Simulation summary

monoclinic intermetallic TiMo8 (space group No. 12)
functional: DFT-r2SCAN
elastic stiffness C46: 31.1 GPa

monoclinic Sn4SbTeSe2 (space group No. 10)
functional: r2SCAN+rVV10
elastic stiffness C46: 15.0 GPa

PbNiF6 (space group R-3)
functional: r2SCAN+U
elastic stiffness C15: -3.2 GPa

monoclinic Cs2AlP3O10 (space group No. 14)
functional: DFT-r2SCAN
elastic stiffness C11: 46.3 GPa
elastic stiffness C12: 21.2 GPa
elastic stiffness C13: 16.3 GPa
elastic stiffness C22: 40.7 GPa
elastic stiffness C23: 24.4 GPa
elastic stiffness C33: 89.8 GPa